First-principles data

[r2SCAN+U] MnCoRbO4 (#11): net magnetization = 0.0 μB/atom
[r2SCAN meta-GGA] Al3AsS3 (#8): density = 2.66 g/cc, energy above the convex hull of competing phases = 29 meV/atom, cohesive energy = 4.25 eV per atom
[r2SCAN+rVV10] SiS2F12 (#147): calculated band gap = 5.8 eV
[r2SCANh] Ta3Li3OS2F12 (#63): net magnetization = 0.0 μB/atom